{"formula": "Ba₂AgGa₃", "sg": "#69", "case": "Hf-on-Ba substitution (Hf_Ba) (next to 2 Ag and 10 Ga), substitution level 1/8", "xc": "HISS", "mean density of states in a window of roughly ±0.4 eV centred on E_F [states/eV per atom]": 0.378}
{"formula": "Zr₂Ni₂Si₃", "sg": "#11", "case": "Ti-on-Zr substitution (Ti_Zr) (9-fold site), substitution level 1/8", "xc": "BEEF-vdW", "mean density of states in a window of roughly ±0.4 eV centred on E_F [states/eV per atom]": 0.502}
{"formula": "Sc4Sb3Se", "sg": "Cmmm", "case": "neutral Sb-on-Sc antisite (next to 4 Sb and 2 Se), 32-atom cell", "xc": "PBEsol", "mean density of states in a window of roughly ±0.4 eV centred on E_F [states/eV per atom]": 0.337}
{"formula": "Sn₃Sb₂As", "sg": "#139", "case": "neutral Sn vacancy (V_Sn) (next to 1 As and 5 Sb), calculated in a cell of 30 atoms", "xc": "r²SCAN", "mean density of states in a window of roughly ±0.4 eV centred on E_F [states/eV per atom]": 0.449}
{"formula": "Mo₃ReS₄Se₄", "sg": "#25", "xc": "BEEF-vdW", "mean density of states in a window of roughly ±0.4 eV centred on E_F [states/eV per atom]": 0.240}
{"formula": "NbW₃S₆Se₂", "sg": "#187", "case": "neutral W self-interstitial (Wᵢ), calculated in a cell of 36 atoms", "xc": "r²SCAN+rVV10", "mean density of states in a window of roughly ±0.4 eV centred on E_F [states/eV per atom]": 0.199}
{"formula": "La₂IrNi₄Sb₃", "sg": "#115", "case": "Sn-on-Sb substitution (Sn_Sb) (4-fold site), Sn doping level: 16.7%", "xc": "r²SCAN+rVV10", "mean density of states in a window of roughly ±0.4 eV centred on E_F [states/eV per atom]": 0.865}
{"formula": "Be17Hf2", "sg": "R-3m", "case": "neutral Be vacancy (12-fold site), 38-atom cell", "xc": "r²SCAN", "mean density of states in a window of roughly ±0.4 eV centred on E_F [states/eV per atom]": 0.176}
{"formula": "IrCuAl2", "sg": "Fm-3m", "case": "Zn substituting for Al, 1 in 16", "xc": "PBEsol", "mean density of states in a window of roughly ±0.4 eV centred on E_F [states/eV per atom]": 0.367}
{"formula": "Zr₂Se", "sg": "#194", "xc": "LDA", "mean density of states in a window of roughly ±0.4 eV centred on E_F [states/eV per atom]": 0.631}
{"formula": "delafossite PdCoO₂", "sg": "#166", "case": "Si-on-O substitution (Si_O), substitution level 1/14", "xc": "HSE06", "mean density of states in a window of roughly ±0.4 eV centred on E_F [states/eV per atom]": 0.091, "DOS spin polarization near E_F [%]": 1.66, "net spin magnetization integrated over the cell [Bohr magnetons]": 2.004, "largest atomic spin magnetic moment [Bohr magnetons]": 0.578}
{"formula": "Ba₂TaNbO₆", "sg": "#225", "xc": "SCAN+rVV10", "remark": "doubtful", "mean density of states in a window of roughly ±0.4 eV centred on E_F [states/eV per atom]": 0.308}